First-principles data

Within optB88-vdW//r2SCAN+rVV10, the reaction [C2H5O]* + Hf(NMe2)4 → NMe2* + [C2H5O]Hf(NMe2)3 (Hf(NMe2)4 = tetrakis(dimethylamido)hafnium) at a full inhibitor layer of ethanol (bound by EtOH → C2H5O* + ½ H2; 5.7 per nm²) on clean Ru(0001) surface (lateral cell area: 1.57 nm²) (remark: not checked against measurements; from a constrained structure, not a true saddle; the top may be a constrained point on the way into the layer) is found to have a transition-state energy relative to the separated reactants of 1.02 eV.

Within B2GP-PLYP-D3(BJ)//ωB97X-D3(BJ), the gas-phase dissociative ionization e⁻ + GeMe(NMe2) → GeMe + NMe2⁺ + 2 e⁻ (remark: not checked against measurements; a ground state's spin is unsure; the ion is taken intact, though it has a lower isomer) is found to have a minimum energy thermochemically required for the reaction at 0 K of 12.17 eV.

An inhibitor layer of 1,3-dimethylimidazol-2-ylidene (bound by IMe → IMe*) on a-Al2O3 with an OH site density of 7.2 sites/nm² (lateral cell area: 1.11 nm²) was studied in HSE06-D3(BJ)//r2SCAN+rVV10 (remark: r2SCAN+rVV10 missed its lab check on layers' densities and losses; one more molecule would fit; one patch of a glass that a learned potential made; the slab has a lower form), where its reaction energy per additional molecule on increasing the coverage from 0 to 0.9 nm⁻² equals -1.88 eV and its reaction energy per additional molecule on increasing the coverage from 0.9 to 1.8 nm⁻² equals -0.74 eV.

Within r2SCAN+rVV10, the clean W(110) surface (lateral cell area: 1.48 nm²) is found to have a Φ of 4.99 eV.

Within r2SCAN+rVV10, the short-circuited TiN(111)/wz-Ga0.67Sc0.33N(0001)/TiN(111) heterostructure with each electrode terminated by its N plane (film thickness 8 cation layers, ordered zigzag chains of the minor cation, B1-TiN constrained to the film's in-plane lattice, abrupt junctions, one domain, polarization towards the junction considered) (remark: not checked against measurements) is found to have an areal density of Ga(film)–Ti(electrode) contacts of 3.5 per nm², a length of the shortest contact between gallium in the film and titanium in the electrode of 3.16 angstrom, an average Ga(film)–Ti(electrode) contact distance of 3.16 angstrom, an areal density of Sc(film)–Ti(electrode) contacts of 10.6 per nm², a length of the shortest contact between scandium in the film and titanium in the electrode of 3.17 angstrom and an average Sc(film)–Ti(electrode) contact distance of 3.18 angstrom.

Within ωB97X-D3(BJ), gaseous IrCp(C2H4)2⁻ (doublet, anion of: (cyclopentadienyl)bis(ethylene)iridium) (remark: the ion is at best metastable) is found to have a shortest Ir–C bond length (central atom to ligand) of 2.066 angstrom, a longest Ir(center)–C(ligand) distance of 2.784 angstrom, a C2H4-Ir-C2H4 angle of 100 degrees, a smallest C2H4-Ir-Cp angle of 128 degrees and a largest C2H4-Ir-Cp angle of 131 degrees.

Within ωB97X-D3(BJ), the transition state of the gas-phase reaction Ru(EtCp)2 + Si(OH)(NH2)3 → Ru(OSi(NH2)3)(EtCp) + EtCpH (singlet path; second reactant: a molecular model of a silanol on nitride; surface modeled: silicon nitride; EtCpH: 1-ethylcyclopentadiene) (remark: another of the model's groups binds in the highest saddle, which may lie too low) is found to have a r_H–C (forming bond) of 1.41 angstrom and a Mayer bond order (MBO) of the H–C bond being formed of 0.49.

Within RPBE//r2SCAN+rVV10, the reaction Zr* + 4 F* + 4 SiCl4(g) → Zr vacancy + ZrCl4(g) + 4 SiFCl3(g) at a top Zr atom (originally bonded to 6 F) on β-phase ZrF4(100) (lateral cell area of 1.54 nm²) (remark: r2SCAN+rVV10 missed its lab check on which materials etch) is found to have an overall energy of reaction per atom etched of -0.23 eV.